| compound | symmetry | system | functional | remark | result |
|---|---|---|---|---|---|
| monoclinic ZrO2 | P21/c | C on O's site next to Sc on Zr's site, charge +1, spin 1, on the O site with 3 Zr at a mean 2.09 Å, about C1 symmetry, nucleus: Sc with 6 O at 2.03 to 2.22 Å and 1 C at 2.37 Å, part of the defect, 2.37 Å from the atom with the most spin | hybrid DFT (HSE06) | transition-metal guests' couplings missed their lab check | a_iso(⁴⁵Sc) -7.52 MHz; (A_∥ − a_iso)/2 for the ⁴⁵Sc nucleus 5.71 MHz |
| In-Ga-Zn oxide (amorphous, 3:2:1 metal atomic ratio) | - | In atom (bonded to 5 O; 3.64 Å from the defect) at an O vacancy (charge +2; the missing O was bonded to 1 In, 1 Ga and 1 Zn; nearest metals Ga at 2.1 Å, Zn at 2.1 Å, In at 2.2 Å, Ga at 3.1 Å and Ga at 3.3 Å) | DFT (r2SCAN) | such values missed their lab check, which had only other elements; a learned potential made the glass | indium-115 quadrupolar coupling C_Q -216 MHz; electric field gradient asymmetry parameter 0.83 |
| initially bare Ag(111), after adsorbing 6.9 S per nm² | - | reaction H2S(g) → S(surface) + H2(g), 0.86 nm² cell | rev-vdW-DF2//r2SCAN+rVV10 | r2SCAN+rVV10 missed its lab check; a rebuilt layer, which a real surface needn't reach | average reaction energy from zero to this coverage -0.40 eV |
| amorphous In-Ga oxide (In:Ga = 2:1) | - | O atom (bonded to 3 In and 1 Ga; 3.48 Å from the defect) at interstitial H (charge -1; as a hydroxyl; nearest metals Ga at 2.3 Å, Ga at 2.4 Å, In at 2.6 Å, In at 2.8 Å and Ga at 3.0 Å) | DFT (r2SCAN) | such values missed their lab check; a learned potential made the glass; it may ionize in a larger cell; metals trap two of the electrons, and in HSE06 such forms are almost never as stable as charge +1; includes a lasting rearrangement of the glass | nuclear quadrupole coupling constant C_Q of ¹⁷O -3.14 MHz; electric field gradient asymmetry parameter 0.43 |
| Si2Cl6 adsorbed on Si-terminated C54-TiSi2(111) precovered with 3.3 (Cp) per nm² | - | A = 1.82 nm² | RPBE//rev-vdW-DF2 | the same calculation in rev-vdW-DF2 missed its lab check on clean surfaces; the clean surface's cell may differ in width | ΔΔE_ads vs. clean surface (positive = weaker binding) 0.05 eV |
| amorphous indium zinc oxide with an atomic In:Zn ratio of 2:1 | - | In atom (neighbours O at 2.02, 2.08, 2.16 and 2.18 Å; H at 1.85 Å; nearest metal In at 3.17 Å; 1.85 Å from the defect) at an O vacancy with one H 3.1 Å away (charge -1; as H on metal; the missing O was bonded to 3 In; the metals nearest to the vacant site are In at 1.5 Å, In at 2.1 Å, In at 2.4 Å, Zn at 2.4 Å and In at 3.6 Å) | LAK ΔSCF on r2SCAN geometries | not checked against measurements; a learned potential made the glass; it may ionize in a larger cell; metals trap two of the electrons, and in HSE06 such forms are almost never as stable as charge +1; includes a lasting rearrangement of the glass; without the cell's charged background, about 0.2 eV higher per unit of positive charge | In 3d XPS binding energy shift vs. the mean over In atoms in the defect-free film -0.19 eV |
| clean (110) surface of tungsten | - | Cl atom (in ClOW; bonded to W, and to W of the surface) of reacted WOCl4 (split into ClOW (on W) and 3 × Cl (on W)), adsorption density 0.88 nm⁻² | r2SCAN ΔSCF on r2SCAN+rVV10 geometries | not checked against measurements; other products may be lower | ΔBE(Cl 2p3/2) vs. Cl bonded to W in WOCl4(g) (adsorbate-free surface work function Φ added) -2.09 eV; Cl 2p3/2 BE shift, initial-state part (adsorbate-free surface WF added, reference: Cl bonded to W in gas-phase WOCl4) 0.22 eV; electronic relaxation part of the work-function-corrected chlorine 2p3/2 XPS shift vs. Cl attached to W in WOCl4 vapour (Φ of the adsorbate-free surface added) -2.31 eV |
| In-Ga-Zn oxide (amorphous, 4:1:1 metal atomic ratio) | - | O atom (bonded to 2 In, 1 Ga and 1 Zn at 1.94 to 2.43 Å), defect-free, melt-quenched sample 5 | HSE06 on r2SCAN geometries | such values missed their lab check; a learned potential made the glass | nuclear quadrupole coupling constant C_Q of ¹⁷O -2.39 MHz |
| tetragonal ZrSiO4 | #141 | Al–P defect pair (Al_{Si}–P_{Si}), charge +1, spin 1/2, about Cs symmetry, nucleus: Si with 4 O at 1.63 Å, 3.32 Å from the atom with the most spin | r2SCAN on HSE06 geometries | - | spin-up minus spin-down electron count in the atom's Voronoi cell -0.001 electrons |
| the reaction CH3C(CH2)CH3* → CH3C(CH)CH3* + H* on Al/Ru-terminated RuAl(110) | - | - | harmonic transition-state theory on optB88-vdW//rev-vdW-DF2 | the same calculation in rev-vdW-DF2 missed its lab check on barriers | log10(k_f/s⁻¹) at 200 °C 10.4; log10(k_f/s⁻¹) at 300 °C 10.8; log10(k_f/s⁻¹) at 400 °C 11.2; log10 of the reverse rate constant in s⁻¹ at 300 °C, per site at unit coverages 9.2; log10 of the reactive uptake coefficient per gas-surface collision at T = 300 °C 0.0 |
| near-interface V_O, SiO2 on Si-strained Si0.75Ge0.25(001) | - | 0.9 Å into the Si0.75Ge0.25 from interface 1, total charge 0, reaction: Si-Si + H2O → Si-OH + H-Si | HISS + transition-state theory with a kT/h prefactor | one path at one site in one model; the bonds that change differ from those named; the reactants have a lower arrangement; not checked against measurements | log10 of the ZPE-corrected forward rate constant in s⁻¹ at 125 °C 9.8; log10 of the ZPE-corrected forward rate constant in s⁻¹ at 400 °C 11.3 |
| one Cl atom on suspended 1H-MoS2 monolayer with a closest-spaced top–bottom pair of S vacancies | - | - | RPBE-D3(0) on r2SCAN+rVV10 geometries | barely checked against measurements | adsorption energy E_ads at the most favourable site (referenced to the free atom, positive means bound) 3.27 eV; E_ads(½ Cl2) at the deepest site -1.97 eV; deepest-site energy referenced to an adatom on the defect-free sheet -2.41 eV |
| amorphous MgAl2O4 | - | one H2O molecule, at one cell's lowest site, centred 2.02 Å from the nearest atom of the undisturbed glass, closest contact H to O 1.50 Å | r2SCAN on r2SCAN+rVV10 geometries | not checked against measurements; a learned potential made the glass; bonds of the glass change; for the intact gas, which may also react with the glass | ΔE_sol (free gas → dissolved state, negative if exothermic) -1.03 eV |
| interstitial H near the interface of HfO2/SiO2 on Si(001) | - | 1.3 Å into the amorphous SiO2 from interface 1, the upper (001) face of Si against SiO2, bonded to 1 Si at charge +1, bonded to 1 Si at charge -1, Fermi level at the VBM of Si, against H2 molecules | hybrid DFT (HSE06) | one site in one model; its rebonding leaves an atom further out short of a bond; not converged with the cell's size; not checked against measurements | formation energy, charge state +1 0.86 eV |
| ZnGaInO4 | - | O knock-on, layered, Ga/Zn-ordered, axes b < a < c, PKA bonded to 1 Ga and 3 In, 182-atom supercell, 0 K, recoil along [-1 0.49 -0.37], 60° from the closest bond direction, impact parameter 0.8 Å to the Zn atom 3.7 Å ahead, single trajectory, recoil energy 20.6 eV | r2SCAN molecular dynamics | may be off, as a trajectory didn't conserve energy well; may depend on the k-points and the cell's size | potential energy relative to the perfect crystal at 2.85 fs 0.92 eV; potential energy relative to the perfect crystal at 4.29 fs 1.88 eV; potential energy relative to the perfect crystal at 5.74 fs 2.96 eV; potential energy relative to the perfect crystal at 8.75 fs 5.29 eV; potential energy relative to the perfect crystal at 12.84 fs 8.03 eV; potential energy relative to the perfect crystal at 18.42 fs 11.48 eV |
| α-Al2O3 (0001) surface after substituting 2 Cl for O at 5.1 per square nanometre, starting from the bare surface | - | recoil ejection of AlCl2 from the surface, AlCl2 with 2 Al-Cl bonds to the surface given a translational kick straight out along the normal, its Al starting 1.59 Å under the highest atom, in a 1.37 nm² cell at 0 K | PBEsol on r2SCAN geometries | not checked against measurements | neutral AlCl2 removal energy at frozen geometry 5.22 eV |
| initially bare monoclinic HfO2(-111), then modified (added HF: 0.8 per nm²) | - | recoil ejection of F from the surface, kick along the outward normal to the F atom, which has 2 F-Hf bonds to the surface and lies 0.81 Å below the highest atom, 1.31 nm² cell at 0 K, one trajectory after a recoil of 8.47 eV | r2SCAN molecular dynamics | the fragment may still share charge with the slab where its flight was stopped | increase in potential energy at t = 54.76 fs 5.98 eV |
| MgZnSe2 | P-4m2 | Si on Zn's site, an ordered alloy | hybrid DFT (HSE06) | the host's gap may be too narrow | (2+/0) CTL above the VBM 1.95 eV; (2+/0) CTL below the CBM 1.00 eV |
| one N atom on free-standing monolayer h-BN with a divacancy | - | - | RPBE-D3(0) on r2SCAN+rVV10 geometries | r2SCAN+rVV10 missed the one such barrier measured; bonds of the sheet break open; the top is no saddle, but the path's highest minimum; changing places with one of the sheet's atoms may be far easier; partly strain, at r2SCAN+rVV10's lattice constant | E(TS) − E(sheet) − E(free atom) for passage through the sheet -5.95 eV; through-sheet TS energy relative to ½ N2 -0.92 eV; E_TS for crossing the sheet vs an adatom on the pristine sheet -5.54 eV |
| wurtzite AlN | - | Sn replacing Al (Sn_{Al}), charge 0, spin 1/2, about Cs symmetry, nucleus: Sn with 4 N at 2.10 to 2.16 Å, part of the defect and with the most spin | PBEsol on HSE06 geometries | this charge is never the stable one; the isotropic part lacks core polarization | isotropic ¹¹⁹Sn hyperfine coupling constant A_iso -9980 MHz; anisotropic ¹¹⁹Sn hyperfine coupling constant b (A∥ = a + 2b) -64.4 MHz |
| wurtzite ZnO | #186 | Pt replacing Zn (Pt_{Zn}), ground-state structure at each charge state q | hybrid DFT (HSE06) | not checked against measurements | relaxation volume ΔV_rel of the +1 charge state, Fermi energy at the valence band edge 9.1 Å3; relaxation volume for q = +1, E_F at the CBM 11.7 Å3; change in formation energy per unit tensile biaxial strain in the (001) plane for charge state +1 with the Fermi level at the valence band maximum -186 meV/%; dE_f/dε for uniaxial stress ∥ [100] (ε > 0 in tension, q = +1, E_F = E_VBM, min. over orientations) -119 meV/%; maximum strain derivative of the defect formation energy over orientations, uniaxial tension along [100], charge state +1, Fermi level at the VBM -19 meV/% |
| amorphous SiO2 with 4.1 OH per nm² | - | reaction O-H* + O-Sn(OH)3* → (O)2Sn(OH)2* + H2O (condensation; following O-H* + SnCl4 → O-SnCl3* + HCl and then O-SnCl3* + H2O → O-SnCl2(OH)* + HCl and then O-SnCl2(OH)* + H2O → O-SnCl(OH)2* + HCl and then O-SnCl(OH)2* + H2O → O-Sn(OH)3* + HCl; the grafted Sn is bonded to one O and one OH of the surface), 1.45 nm² cell | HSE06-D3(BJ)//r2SCAN+rVV10 | one patch of a glass that a learned potential made | energy of the slab's lowest unoccupied state relative to the vacuum level after reaction and removal of any gas-phase product -3.10 eV |
| orthorhombic Hf0.5Zr0.5O2 thin film between (111)-oriented TiN electrodes | - | F on O's site (1.4 Å outside the electrode's outer plane that the polarization points away from; nearest its centre are F at 0.0 Å, Ti at 2.2 Å and Ti at 2.2 Å) in a stack | PBEsol on r2SCAN geometries | atoms' shifts narrowly missed their lab check; one small model of the interface; atoms move off their sites; the stack's own moments are left out | change in initial-state O 1s binding energy caused by the defect at one atom 2.7 Å from its centre 0.06 eV; change in initial-state Ti 2p binding energy caused by the defect at one atom 2.8 Å from its centre -0.01 eV; change in initial-state N 1s binding energy caused by the defect at one atom 2.8 Å from its centre 0.06 eV; change in initial-state O 1s binding energy caused by the defect at one atom 2.9 Å from its centre 0.01 eV; change in initial-state O 1s binding energy caused by the defect at one atom 3.0 Å from its centre 0.04 eV; change in initial-state O 1s binding energy caused by the defect at one atom 3.1 Å from its centre 0.05 eV |
| hexagonal GaN | - | Sc–F defect pair (Sc_{Ga}–F_{i}), spin state with total moment 0 μB for defect charge +1 and 1 μB for defect charge 0 | DD-r2SCAN | the same atoms are lower as another defect; one charge is never the lowest (negative U); from an extrapolated curve; such values missed their lab check | Franck–Condon relaxation energy in charge state +1 after a vertical transition from charge state 0 1.52 eV; Franck–Condon relaxation energy in charge state 0 after a vertical transition from charge state +1 3.93 eV |